Simulation summary

When a Hf atom (bonded to 4 Cl, and to 2 F of the surface) of intact adsorbed HfCl4 on amorphous HfO<sub>2</sub> bearing 6.7 fluorine atoms per square nanometer (surface coverage 0.84 nm⁻²) is calculated with PBEsol ΔSCF on r2SCAN+rVV10 geometries (remark: its lab check passed, but had no case like this; one small patch, and a learned potential made the glass; the surface is metastable, as it has a lower form; a bond of the surface opens; less sure for a transition metal in a compound), the XPS chemical shift of Hf 4f7/2 from the substrate component is 0.86 eV.